DFT results

When electrons in K2AgAs (space group Cmcm) is calculated with r²SCAN with spin–orbit coupling, the thermoelectric power at 600 K and a carrier density of 1e+18 cm⁻³ is -512 μV/K, the thermoelectric power at 600 K and a carrier density of 1e+19 cm⁻³ is -316 μV/K, the thermoelectric power at 600 K and a carrier density of 1e+20 cm⁻³ is -145 μV/K and the thermoelectric power at 600 K and a carrier density of 1e+21 cm⁻³ is -67 μV/K.
We ran HSE06 with spin–orbit coupling on electrons in Cu2MoSe4 (space group I-42m) and found that its thermoelectric power at 600 K and a carrier density of 1e+18 cm⁻³ is -729 μV/K, its thermoelectric power at 600 K and a carrier density of 1e+19 cm⁻³ is -531 μV/K, its thermoelectric power at 600 K and a carrier density of 1e+20 cm⁻³ is -336 μV/K and its thermoelectric power at 600 K and a carrier density of 1e+21 cm⁻³ is -160 μV/K.
We ran r²SCAN with spin–orbit coupling on electron transport in AgCu2TaS4 (space group #111) and found that its thermoelectric power at 600 K and a carrier density of 1e+18 cm⁻³ is -671 μV/K, its thermoelectric power at 600 K and a carrier density of 1e+19 cm⁻³ is -474 μV/K, its thermoelectric power at 600 K and a carrier density of 1e+20 cm⁻³ is -285 μV/K and its thermoelectric power at 600 K and a carrier density of 1e+21 cm⁻³ is -127 μV/K.
We ran r²SCAN with spin–orbit coupling on electron transport in stannite-type Cu2ZnSnS4 (remark: The undoped crystal's own electrons and holes change the coefficient by 10 μV/K or more up to 10¹⁸ per cm³ at 600 K and up to 10¹⁹ at 900 K, and the second set's often at heavier doping and lower temperature too. Those values hang on the gap, and on giving electrons and holes the same relaxation time. r2SCAN usually makes a gap too narrow. HSE06 gives these bands a gap of 1.16 eV) and found that its thermoelectric power at 600 K and a carrier density of 1e+18 cm⁻³ is -228 μV/K, its thermoelectric power at 600 K and a carrier density of 1e+19 cm⁻³ is -158 μV/K and its thermoelectric power at 600 K and a carrier density of 1e+20 cm⁻³ is -92 μV/K.